First-principles data

Substitutional Au in elemental silicon (charge 0, spin 1/2, about C1 symmetry, nucleus: Si with 4 Si at 2.35 to 2.36 Å, 3.81 Å from the atom with the most spin) was studied in r²SCAN on HSE06 geometries (remark: not the lowest state that a search found; the ground state is unsure; the isotropic part lacks core polarization), where its isotropic ²⁹Si hyperfine coupling a equals -23.8 MHz and its axial ²⁹Si hyperfine coupling b (A∥ = a + 2b) equals -4.59 MHz.